First-principles data

the aqueous cleavage of the In-As bond of In(OH)2(H2O)-AsH2 (a cluster model of InAs) by H2SO4, 3 further explicit waters, etchant at 1 mol/L, its parts already together, a path on which the metal first binds the new group | PBE0-D3(BJ)/SMD//B3LYP-D4 (remark: this method missed its lab check; includes the metal's uptake of water; the metal may hold too few waters) | relative Gibbs energy of the pre-reactive complex (25 °C, separated reactants as zero): -86.3 kJ/mol | Gibbs free energy at 25 °C of intermediate Int1 (after the metal binds a new ligand other than water, before bond cleavage) referenced to the infinitely separated reactants: -95.2 kJ/mol | ΔG‡ of TS2 (2 H transfers) measured from the separated reactants at 25 °C: -10.7 kJ/mol | free energy of intermediate 2, with the bond unbroken and a new non-aqua ligand on the metal centre, relative to the isolated reactants at 25 °C: -44.8 kJ/mol | free energy of the In–O bond-forming transition state TS3 relative to the isolated reactants at 25 °C: -38.3 kJ/mol | ΔG of INT3 vs. separated reactants (bond intact, new ligand other than H2O on the metal, 25 °C): -43.6 kJ/mol
aqueous cleavage of the Si-O bond of Si(OH)2-O in the ring Si(OH)2O(SiH2O)4 (a cluster model of SiO2) by OH⁻, 3 extra explicit H2O, [etchant] = 1 M, associative pathway | ωB97M-V/SMD//B3LYP-D4 (remark: this method missed its lab check) | relative Gibbs energy of the pre-reactive complex (25 °C, separated reactants as zero): -27.4 kJ/mol | Gibbs free energy of the first transition state (Si-O bond formation and H transfer) relative to the separated reactants at 25 °C: 34.1 kJ/mol | Gibbs free energy of the intermediate (adduct) relative to the separated reactants at 25 °C: -8.5 kJ/mol | G_rel(TS2) at 25 °C (Si–O bond rupture, isolated reactants = 0): 17.1 kJ/mol | Gibbs free energy of the product complex relative to the separated reactants at 25 °C: -29.3 kJ/mol
aqueous cleavage of the Si-O bond of Si(OCH3)2(CH2OC(O)(CH2CH2CH3))-OCH3 by OH⁻, 3 extra explicit H2O, [etchant] = 1 M, associative pathway | r²SCAN-D4/SMD//B3LYP-D4 (remark: this method missed its lab check) | relative Gibbs energy of the pre-reactive complex (25 °C, separated reactants as zero): 30.2 kJ/mol | Gibbs free energy of the first transition state (Si-O bond formation and H transfer) relative to the separated reactants at 25 °C: 56.4 kJ/mol | Gibbs free energy of the intermediate (adduct) relative to the separated reactants at 25 °C: 7.8 kJ/mol | ΔG(separated reactants → TS2) for Si–O bond cleavage with transfer of hydrogen at 25 °C: 26.6 kJ/mol | Gibbs free energy of the product complex relative to the separated reactants at 25 °C: -22.7 kJ/mol
Si–H bond cleavage in SiH(SiH3)2-H (Si cluster model) by H2O in aqueous solution, no further explicit waters, etchant at 1 mol/L, direct path with no adduct | r²SCAN-D4/SMD//B3LYP-D4 (remark: this method missed its lab check) | relative Gibbs energy of the pre-reactive complex (25 °C, separated reactants as zero): 10.7 kJ/mol | ΔG_TS relative to the free reactants at 25 °C (Si–O formed, Si–H broken, H transferred): 167.6 kJ/mol | Gibbs free energy of the product complex relative to the separated reactants at 25 °C: -32.7 kJ/mol